Q: What does HSE06 give for Ca2Zr3O8 (C2/m, No. 12)?
A: The elastic Debye temperature is 479.1 K.

Task: estimate the GGA-PBEsol result for KIrTe2 (P63/mmc, No. 194).
Answer: elastic Debye temperature 196.4 K

Task: estimate the GGA-PBEsol result for In5NP4 (Imm2, No. 44).
Answer: elastic Debye temperature 299.5 K

Q: What does GGA-PBEsol give for MgTaN2 (R-3m, No. 166)?
A: The elastic Debye temperature is 626.5 K.

Q: What does vdW-DF3-opt1 give for CsNaTe (P-6m2, No. 187)?
A: The elastic Debye temperature is 142.5 K.

Task: estimate the optB88-vdW result for ordered ZrRhAs0.5P0.5 (P-4m2, No. 115).
Answer: elastic Debye temperature 344.7 K

Q: What does LDA give for Y2S2Se (Immm, No. 71)?
A: The elastic Debye temperature is 289.9 K.

Task: estimate the GGA-PBEsol result for SrGa2Se4 (I422, No. 97).
Answer: elastic Debye temperature 228.8 K

Task: estimate the GGA-PBEsol result for HfZrNiSi3 (Amm2, No. 38).
Answer: elastic Debye temperature 394.1 K

Q: What does GGA-PBEsol give for ordered LiMg0.5Cd0.5Sb (P-4m2, No. 115)?
A: The elastic Debye temperature is 270.9 K.

Q: What does GGA-PBEsol give for LiNiTe2 (R-3m)?
A: The elastic Debye temperature is 204.4 K.

Task: estimate the GGA-PBEsol result for LuSi2NbO8 (I-4m2, No. 119).
Answer: elastic Debye temperature 624.5 K

Q: What does GGA-PBEsol give for In2Te (P-3m1, No. 164)?
A: The elastic Debye temperature is 169.7 K.

Q: What does PET-OMat-S (machine-learned potential) give for In2GaP2Sb (Cm, No. 8)?
A: The elastic Debye temperature is 265.5 K.

Task: estimate the r²SCAN result for GaAl2P3 (Immm, No. 71).
Answer: elastic Debye temperature 447.4 K

Task: estimate the GGA-PBEsol result for ordered LiSrBr0.5Cl2.5 (P1, No. 1).
Answer: elastic Debye temperature 207.2 K

Q: What does PET-OMat-S (machine-learned potential) give for Mg2SiGeP3Bi (P1, No. 1)?
A: The elastic Debye temperature is 295.2 K.

Task: estimate the GGA-PBEsol result for Ta3P5 (Cmcm, No. 63).
Answer: elastic Debye temperature 317.5 K

Q: What does GGA-PBEsol give for YLuAl2O6 (R-3, No. 148)?
A: The elastic Debye temperature is 554.8 K.

Task: estimate the GGA-PBEsol result for InAlS3 (R3c, No. 161).
Answer: elastic Debye temperature 383.8 K

Task: estimate the GGA-PBEsol result for ordered Mg0.5Zn0.5GeAs2 (I-4, No. 82).
Answer: elastic Debye temperature 295.6 K

Q: What does GGA-PBEsol give for ordered Mg0.2Zn0.8Te0.4Se0.6 (Cm, No. 8)?
A: The elastic Debye temperature is 240.3 K.

Q: What does HSE06 give for ordered Sc0.4Ga0.2Al0.4N (R3m, No. 160)?
A: The elastic Debye temperature is 892.0 K.

Task: estimate the GGA-PBEsol result for Co2RhNi3Mg6 (Immm, No. 71).
Answer: elastic Debye temperature 446.8 K

Q: What does HISS give for Ca2RhNiZn (Imm2, No. 44)?
A: The elastic Debye temperature is 305.8 K.

Q: What does PET-OMat-S (machine-learned potential) give for K2YBiSe4 (P2/m, No. 10)?
A: The elastic Debye temperature is 223.0 K.

Q: What does GGA-PBEsol give for CdSiBr6 (R-3)?
A: The elastic Debye temperature is 189.8 K.

Task: estimate the GGA-PBEsol result for RaSnCl6 (R-3, No. 148).
Answer: elastic Debye temperature 179.3 K

Task: estimate the GGA-PBEsol result for Mg2LaZnP3 (P63/mmc).
Answer: elastic Debye temperature 366.2 K

Task: estimate the GGA-PBEsol result for ScAl2Si (I4/mmm, No. 139).
Answer: elastic Debye temperature 619.6 K

Q: What does GGA-PBEsol give for RbSnH (Ama2)?
A: The elastic Debye temperature is 153.1 K.

Q: What does GGA-PBEsol give for ordered LiNbSe1.5Te0.5 (P3m1, No. 156)?
A: The elastic Debye temperature is 337.4 K.